Computed values

Q: What does HSE06 give for the (Ge_Ga–V_N) defect complex in wurtzite gallium nitride (charge +1, spin 1/2, about C3v symmetry, nucleus: Ga with 4 N at 1.94 to 1.95 Å, 5.2 Å from the atom with the most spin)?
A: The ⁶⁹Ga quadrupole coupling constant is -1.22 MHz, the electric field gradient asymmetry parameter is 0.00, the spin density integrated over the atom's Voronoi cell is 0.005 electrons, the N_s↑ − N_s↓ in the atom's PAW sphere is -0.001 electrons and the integrated p spin density inside the atomic PAW sphere is -0.002 electrons.